Crystal, Symmetry, Case, Functional, Remark, net spin moment [μB per atom]
MnFe3, R-3m, -, LDA, -, 1.74
MnSi6, Cmcm, using the MnAl6 cell parameters, r²SCAN, -, 0.38
Ta3MnFe2, P4/mmm, -, PBEsol, doubtful, 0.28
Chevrel-phase NpMo6Se8, -, "+1.5% equibiaxial strain in (0001), other strain components zero", PBEsol, -, 0.23
Pt3Ni3Mg2, Pmmm, on the lattice of Pt3Ni3Zn2, HSE06, -, 0.34
MnMo3Ga4, P4/mmm, -, AM05, not the ground state, 0.41
BiCrCl6, C2, spin-parallel state, HSE06, -, 0.38
Co3Rh5, P4/mmm, -, r2SCAN+rVV10, -, 1.22